Computed values

PET-OMat-S (machine-learned potential) gives carbon-site germanium (Ge(C)) in CdCN2 (cadmium carbodiimide) (R-3m) (on 1 of 16 sublattice sites) a substitution energy of 3.12 eV.

PET-OMat-S (machine-learned potential) gives Cr substituting for Mn (next to 4 Co and 4 Mn) in inverse Heusler Mn2CoGa (F-43m) (1 in 16) a substitution energy of 0.25 eV.

LDA predicts that tellurium-site bismuth (Bi(Te)) (site 3 of 3) in Mo2S5Te3W2 (P3m1) (on 1 of 9 sublattice sites) (remark: doubtful: it includes the strain energy of another functional's geometry) has a substitution energy of 1.20 eV.

PET-OMat-S+D3(BJ) (machine-learned potential) predicts that copper-site selenium (Se(Cu)) in Cu2ZnSnS4 (copper zinc tin sulfide) (I-42m) (on 1 of 10 sublattice sites) has a substitution energy of 2.02 eV.

r2SCAN predicts that silicon-site indium (In(Si)) in O7Si2V2 (C2/m) (on 1 of 6 sublattice sites) (remark: doubtful) has a substitution energy of 4.40 eV.

r2SCAN+D3(BJ) predicts that copper-site aluminum (Al(Cu)) (site 1 of 2) in kesterite copper zinc tin selenide (on 1 of 8 sublattice sites) (remark: doubtful) has a substitution energy of 0.05 eV.

TM predicts that gold-site cadmium (Cd(Au)) (site 2 of 3) in Ba-Au compound BaAu12 (C2/m) (on 1 of 24 sublattice sites) (remark: doubtful: it includes the strain energy of another functional's geometry) has a substitution energy of -0.51 eV.

r2SCAN predicts that germanium-site manganese (Mn(Ge)) in WGe2 (tungsten digermanide) (I4/mmm) (on 1 of 18 sublattice sites) (remark: doubtful: it includes the strain energy of another functional's geometry) has a substitution energy of 0.15 eV.

r2SCAN gives Ag substituting for Mg in MgScZnIn (F-43m) (1 in 8) a substitution energy of 0.18 eV.

WC predicts that sulfur-site iodine (I(S)) in magnesium mercury sulfide MgHgS2 (R-3m) (on 1 of 14 sublattice sites) (remark: doubtful: it includes the strain energy of another functional's geometry) has a substitution energy of 1.09 eV.

PBEsol predicts that magnesium-site cobalt (Co(Mg)) in MgC2 (magnesium dicarbide) (P42/mnm) (on 1 of 16 sublattice sites) has a substitution energy of 2.35 eV.

HSE06 gives V substituting for Ta (next to 7 Mo and 7 Ta) in Ta3Mo2 (R-3m) (1 in 21) (remark: doubtful: it includes the strain energy of another functional's geometry) a substitution energy of 0.26 eV.

r2SCAN predicts that Te substituting for Ca in CaF2 (Fm-3m) (1 in 8) has a substitution energy of 10.33 eV.

LDA predicts that phosphorus-site arsenic (As(P)) in AlHPRb (P63mc) (on 1 of 18 sublattice sites) (remark: doubtful: it includes the strain energy of another functional's geometry) has a substitution energy of 0.11 eV.

LDA gives magnesium-site indium (In(Mg)) in Mg-La-Sn compound MgLaSn (P63/mmc) (on 1 of 12 sublattice sites) (remark: doubtful: it includes the strain energy of another functional's geometry) a substitution energy of 0.06 eV.

TM gives germanium-site cadmium (Cd(Ge)) in A15 Cr3Ge (on 1 of 8 sublattice sites) a substitution energy of 3.34 eV.

PBEsol gives selenium-site phosphorus (P(Se)) in NaSSeY (R3m) (on 1 of 7 sublattice sites) a substitution energy of 2.93 eV.

PBEsol predicts that rhodium-site cobalt (Co(Rh)) in manganese rhodium nitride Mn3RhN (P-4m2) (on 1 of 8 sublattice sites) has a substitution energy of 0.67 eV.

PBEsol gives cobalt-site rhodium (Rh(Co)) in Mn-Co compound Mn3Co (P4/mmm) (on 1 of 8 sublattice sites) (remark: doubtful) a substitution energy of 0.31 eV.

LDA predicts that sulfur-site selenium (Se(S)) in 2H-tungsten disulphide (on 1 of 16 sublattice sites) (remark: doubtful: it includes the strain energy of another functional's geometry) has a substitution energy of 0.96 eV.

r2SCAN+rVV10+SOC gives substitutional bismuth on the iridium site in Cr$_3$Ir (Pm$\bar{3}$n) (1 out of 8) a substitution energy of 3.08 eV.

PBEsol gives platinum-site palladium (Pd(Pt)) in Ba-Pt-Ni compound Ba6PtNi (P-31c) (on 1 of 4 sublattice sites) a substitution energy of 0.66 eV.

GAM gives barium-site cesium (Cs(Ba)) in barium calcium fluoride Ba2CaF6 (Immm) (on 1 of 8 sublattice sites) (remark: doubtful: it includes the strain energy of another functional's geometry) a substitution energy of 6.53 eV.

r2SCAN+D3(BJ)-ATM+SOC predicts that gold-site indium (In(Au)) in hafnium gold nitride Hf2AuN (P63/mmc) (on 1 of 8 sublattice sites) (remark: doubtful: it includes the strain energy of another functional's geometry) has a substitution energy of 0.23 eV.